First-principles data

HgZn₃S₃Se (P3m1) was studied in DFT-PBEsol, where its cell parameter a equals 3.913 Å, its length of lattice vector c equals 12.97 Å, its crystal density equals 5.522 g/cm^3 and its mean nearest-neighbor separation equals 2.366 Å.

Ag₅CuSn₂ intermetallic (Pmm2) (-2% (100) biaxial strain) was studied in DFT-PBE, where its cell parameter a equals 4.906 Å, its unit-cell edge length b equals 5.806 Å, its length of lattice vector c equals 5.162 Å, its crystal density equals 9.489 g/cm^3, its mean nearest-neighbor separation equals 2.876 Å and its minimum distance from Ag to its nearest neighbors equals 2.834 Å.